LAK on r²SCAN geometries gives an O atom (bonded to 3 In; 3.65 Å from the defect) at an O vacancy (charge +2; the missing O was bonded to 4 In; nearest metals In at 2.3 Å, In at 2.5 Å, In at 2.5 Å, In at 2.7 Å and In at 3.7 Å) in amorphous form of In₂O₃ (remark: such values missed their lab check; a learned potential made the glass) a nuclear quadrupole coupling constant C_Q of ¹⁷O of 4.48 MHz. rev-vdW-DF2 gives CH₃* on Mo(321) at a CH₃ precoverage of 7.2 nm⁻² (1.11 nm² cell) (remark: this method missed its lab check on clean surfaces; the search may have missed a lower arrangement of the layer) an adsorption energy, with more negative values meaning stronger binding of -2.34 eV and a weakening of adsorption relative to the clean surface (positive if weaker) of 0.48 eV. HSE06 on r²SCAN geometries predicts that an extra W atom in organosilicate glass (SiCOH) with one methyl group to three Si (charge +2, Fermi level at mid-gap, mean over cells' lowest sites) (remark: not checked against measurements; the glass is a bond-switching model) has a solution energy referenced to the isolated W atom of -0.83 eV. r²SCAN gives an O atom (bonded to 3 Ga; 2.85 Å from the defect) at an O vacancy (charge +2; the missing O was bonded to 3 Ga; nearest metals Ga at 2.4 Å, Ga at 2.8 Å, Ga at 2.9 Å, Ga at 3.2 Å and Ga at 3.3 Å) in amorphous InGaZnO_x (In/Ga/Zn molar ratio 1/4/1) (remark: such values missed their lab check; a learned potential made the glass; includes a lasting rearrangement of the glass) a nuclear quadrupole coupling constant C_Q of ¹⁷O of 4.76 MHz and an asymmetry parameter of the nuclear quadrupole interaction of 0.38. RPBE gives C substituted for Si at the coincidence interface of tetragonal MoSi₂(110) and the N-terminated wurtzite AlN(0001̄) surface (one solute atom per 0.71 nm², matched at 4:9 surface cells, rotated by 0.1°, AlN strained by -2.8% and -3.1%) (remark: not checked against measurements; an idealized interface, with no sites tried inside the AlN; the solute relaxes over 1 Å off that site) a lowest segregation energy, referenced to a substitutional site in bulk MoSi₂ (negative values favour segregation) of -1.39 eV. DD-RSH-CAM predicts that a Niᵢ center in C-type Sc₂O₃ (remark: a lower state may be missing; less sure for a partly filled d or f shell; the host's gap may be too wide; this method missed its lab check) has a double donor level (2+/+) above Ev of 5.05 eV, a double donor level (2+/+) below Ec of 2.23 eV, a donor level (+/0) above Ev of 6.27 eV and a donor level (+/0) below Ec of 1.00 eV. r²SCAN predicts that the recoil ejection of Br from the surface of amorphous HfO2 with 6.7 OH per nm², then modified (OH replaced by Br: 3.3 per nm²) (kick along the outward normal to the Br atom, which has 2 Br-Hf bonds to the surface and lies 2.00 Å below the highest atom, 1.19 nm² cell at 0 K) (remark: not checked against measurements; a learned potential made the glass) has a rigid dissociation energy for loss of neutral Br (no atoms relaxed) of 5.19 eV. r²SCAN with semicore states gives an O atom (bonded to 1 In and 2 Zn at 1.82 to 2.14 Å) in amorphous InGaZnO_x (In/Ga/Zn molar ratio 1/1/2) (defect-free, quenched sample 8) (remark: such values missed their lab check; a learned potential made the glass) a nuclear quadrupole coupling constant C_Q of ¹⁷O of 3.83 MHz. optB86b-vdW on r²SCAN geometries gives aluminum hopping between interstitial positions in TiSi (space group Pnma, orthorhombic) (axes b < c < a) (remark: not checked against measurements) a migration energy along [100] of 2.11 eV, a 3D migration barrier of 2.14 eV, a dissolution energy of Al at the rate-limiting saddle point (reference: bulk aluminum) of 6.22 eV, a true interstitial energy above the ground-state configuration on a host lattice site of 0.46 eV and an interstitial migration energy Em along a path that never takes a substitutional site of 1.68 eV. r²SCAN predicts that a perfect crystal of fcc Cu (pulled normal to (321) at 0 K with the lateral lattice held and no shear, in its smallest cell, which allows no slip, tension positive) has a stress along the loading direction at 0% strain of 0.5 GPa, a stress along the loading direction at 3% strain of 7.1 GPa, a stress along the loading direction at 6% strain of 12.0 GPa, a stress along the loading direction at 9% strain of 15.7 GPa, a stress along the loading direction at 12% strain of 18.5 GPa and a stress along the loading direction at 15% strain of 20.3 GPa. G0W0@ωB97X-D3(BJ)//ωB97X-D3(BJ) gives gaseous SeH(SH) (name: hydrido(sulfanyl)selenium) (remark: not checked against measurements) an ionization energy of occupied level 6, counted from the highest, degenerate levels grouped of 21.1 eV and an ionization energy of occupied level 7, counted from the highest, degenerate levels grouped of 24.4 eV. HSE06 predicts that the N_{O}–N_{O} pair in hexagonal La₂O₃ (space group P3̄m1, trigonal) (charge +2, spin 1, on the O site with 6 La at a mean 2.73 Å and the O site with 4 La at a mean 2.39 Å, about Cs symmetry, nucleus: N with 1 N at 1.26 Å and 6 La at 2.69 to 3.08 Å, part of the defect and with the most spin) has a p-projected spin magnetization within the atom's PAW sphere of 0.504 electrons. r²SCAN gives gold hopping between interstitial positions in Ti₂AlN (space group P6₃/mmc, hexagonal) (remark: not checked against measurements) an activation energy for migration within the (001) plane of 0.16 eV and a dissolution energy of Au at the rate-limiting saddle point (reference: bulk gold) of 1.62 eV. HSE06 predicts that F replacing N in the TiN(001)/m-HfO₂(010)/TiN(001) stack with 7.5 additional O per square nanometre (in the electrode's outer plane at interface 1, at a site bonded to 5 Ti, 9.4×10¹³ per cm²) (remark: one site in one model; includes a wider rearrangement of the stack; not checked against measurements) has an E_f(EF,electrode) relative to molecular F₂ and molecular N₂ of -3.94 eV. r²SCAN-D4/SMD//B3LYP-D4 predicts that the wet-etch step in which aqueous OH⁻ breaks the Si-N bond of the SiCN cluster model SiF₃-NHCH₃ (3 further explicit waters, etchant at 1 mol/L, associative path) (remark: this method missed its lab check; in ωB97M-V/SMD it lies below a neighboring minimum, so is no barrier from that side) has a G(TS2, 2 H transfers) − G(separated reactants) at 25 °C of -0.9 kJ/mol. r²SCAN+rVV10 predicts that a Cl atom (bonded to Si; accepting 2 H bonds from O; one of 2 alike) of intact adsorbed SiH2Cl2 on OH-terminated AlN(0001) with H₂O replacing OH on one in four of the top Al atoms (coverage 1.00 per nm²) (remark: the slab has an unscreened polarization field; the surface is metastable, as it has a lower form; at best metastable, as a reacted form is lower; a bond of the surface opens) has a chlorine–silicon bond length of 2.28 Å, a d_min(H···A) for H-bonds accepted from O of 2.13 Å and a Δz above the uppermost heavy atom of the adsorbate-free surface of 2.4 Å. GGA-PBEsol gives the band of the antisymmetric C-H stretch of CH3 bonded to N (2 modes per cell) at the reacting site before the step NMe2* → NMe* + CH3* (earlier: NMe2 is adsorbed alone) on clean Ru(0001) (1.0 nm² cell) a mean length of the bonds involved in the stretch of 1.108 Å. PW6B95-D3(BJ)//ωB97X-D3(BJ) gives the homogeneous gas-phase protolytic reaction between Ti(CH₃)Cl₃ and HCOOH producing Ti(HCOO)Cl₃ and CH₄ (remark: the same calculation in ωB97M-V missed its lab check on transition metals' reaction enthalpies) a molar reaction enthalpy ΔrH at T = 298 K of -138.1 kJ/mol. LAK on r²SCAN geometries predicts that Mg-doped AlSb (F-43m, 2.7×10²⁰ cm⁻³, 1.56% of Al sites substituted) (periodic array of neutral dopants, at the undoped r2SCAN+rVV10 lattice, no spin-orbit coupling) (remark: the same calculation in HSE06 missed its lab check) has a computed Δ(EC − EV) on doping for the host-like band edges of -0.026 eV. PBEsol on HSE06 geometries predicts that the C_{B}–Hᵢ pair in c-BN (charge +1, spin 1/2, about C3v symmetry, nucleus: N with 1 H at 1.04 Å and 3 B at 1.53 Å, 2.31 Å from the atom with the most spin) has an a_iso(¹⁴N) of 30.1 MHz, a nitrogen-14 anisotropic hyperfine parameter (A∥ − a)/2 of 12.7 MHz, a ¹⁴N nuclear quadrupole coupling constant of 0.65 MHz and an atomic spin population (Voronoi partitioning) of 0.179 electrons. rev-vdW-DF2//r²SCAN+rVV10 predicts that the removal of one surface atom as GeCl(g) on Ge(111), with one H on each top Ge atom, after replacing 4.8 H per nm² by Cl (1.25 nm² cell) (remark: not checked against measurements; an upper bound) has a removal energy at the easiest site found, with any ligands taken from the surface of 3.90 eV. r²SCAN on HSE06 geometries gives P on Ge's site next to P on Si's site in zinc-blende SiGe (space group F-43m) (an ordered alloy, charge +1, spin 1/2, about C3v symmetry, nucleus: Ge with 1 P at 2.38 Å and 3 Si at 2.39 to 2.41 Å, 2.38 Å from the atom with the most spin, mean of 3 alike) an atomic spin population (Voronoi partitioning) of 0.020 electrons. HSE06 ΔSCF predicts that a Si atom (bonded to 1 H at 1.49 Å and 3 O at 1.60 to 1.63 Å; bonded to the added H; 1.3 Å into the amorphous SiO2 from the interface) at an O vacancy with added H (charge +1; at the interface) in a stack of amorphous HfO2 on amorphous SiO2 (remark: atoms' shifts narrowly missed their lab check; one small model of the interface; the frozen core made Si's shifts 12% too large in test molecules) has a Si 2p core-level shift relative to the same atom in the defect-free structure of 0.68 eV. r²SCAN predicts that Ti diffusion along the Σ5 (210)[001] symmetric tilt grain boundary in fcc Rh (remark: this method missed its lab check) has an excess energy of Ti on a substitutional site over the most favorable Ti configuration there of 0.00 eV, an energy of substitutional Ti paired with an Rh-site vacancy, relative to the lowest-energy Ti state there of 1.04 eV and a Ti interstitial(cy) energy relative to the Ti ground-state configuration there of 1.06 eV. LAK on r²SCAN geometries predicts that an O atom (bonded to 1 In and 3 Zn; 3.08 Å from the defect) at an O vacancy (charge 0; the missing O was bonded to 3 In and 1 Zn; nearest metals Zn at 1.6 Å, In at 2.1 Å, In at 2.3 Å, In at 2.8 Å and In at 2.9 Å) in amorphous InGaZnO_x (In/Ga/Zn molar ratio 5/1/6) (remark: such values missed their lab check; a learned potential made the glass) has a nuclear quadrupole coupling constant C_Q of ¹⁷O of -2.45 MHz. rev-vdW-DF2 gives an ordered monolayer of the amine C10H6F17N (R-NH2 → RNH2*, R = 1H,1H,2H,2H-perfluorodecyl) on unfunctionalized GaN(101̄0) (3.04 molecules per nm², 1 per cell) (remark: this kind of calculation missed its lab check; such changes were mostly too negative; protons moved, so the layer isn't quite the equation's product) a ΔWF upon coating (vacuum-level offset, band bending not included) of 0.13 eV. DD-PBE0 gives the fluorine-on-oxygen substitutional defect in amorphous indium-gallium-zinc oxide (In:Ga:Zn molar ratio of 1:3:6) (mean over sites) (remark: a learned potential made the glass; not checked against measurements; some of its traps are shallow in r2SCAN, and may ionise in a larger cell) a transition level (+/-) below Ec of -0.08 eV. LDA on PBEsol geometries predicts that F randomly substituted for Ru in RuSi (space group Pm3̄m, cubic) (6.1 per 100 lattice sites, or 12% of the Ru sites) (remark: many defects may have changed form on relaxing) has a g(EF), electronic density of states per atom at the Fermi level of 0.24 states/(eV atom). r²SCAN predicts that a substrate-free layer, 3.14 nm thick, parallel to the (001) plane of IrSi (space group Pnma, orthorhombic) (40 atomic layers, both faces Si-terminated and cut 0.89 Å above the next Ir layer, 300 K, current along [010], by projection on atomic spheres) has a fraction of the ballistic conductance carried by layer 19 from the top (Ir) of 4.9 % and a fraction of the ballistic conductance carried by layer 20 from the top (Si) of 0.4 %. r²SCAN ΔSCF gives an O atom (of a hydroxyl; neighbours Ga at 1.86 Å (which has 5 O), In at 2.16 Å (5 O); H at 1.026 Å; 1.03 Å from the defect) at interstitial H (charge +1; as a hydroxyl; nearest metals In at 2.3 Å, Ga at 2.4 Å, Ga at 2.7 Å, In at 3.0 Å and In at 3.2 Å) in a-InGaO (In:Ga = 2:1) (remark: a learned potential made the glass; without the cell's charged background, about 0.2 eV higher per unit of positive charge) an O 1s core-level shift (CLS) from the mean O binding energy in the pristine film of 1.20 eV. ωB97M-V/SMD//B3LYP-D4 predicts that hydrolysis of the Si–N bond in the silicon nitride cluster model SiF₃-NHSiH₃ by water in aqueous solution (2 further explicit waters, in pure water, associative path) (remark: this method missed its lab check; ωB97M-V's Si-N barriers are far below those from measured etch rates) has a gas-phase electronic energy term in the Gibbs free energy barrier ΔG‡ at 25 °C of 26.7 kJ/mol, an implicit solvation term in ΔG‡ (25 °C) of -42.7 kJ/mol, a zero-point correction to the Gibbs free energy barrier at 25 °C of 9.9 kJ/mol, a ΔH_therm contribution to ΔG‡(25 °C) of -3.2 kJ/mol and a −TΔS contribution to ΔG‡ at 25 °C of 50.3 kJ/mol. PBEsol on HSE06 geometries predicts that the N_{O}–Cuᵢ pair in α-Al₂O₃ (charge +3, spin 3/2, about C1 symmetry) has a spin population summed over all Al atoms of 0.05 electrons, a spin population summed over all Cu atoms of 0.84 electrons, a spin population summed over all N atoms of 0.93 electrons and a spin population summed over all O atoms of 1.18 electrons.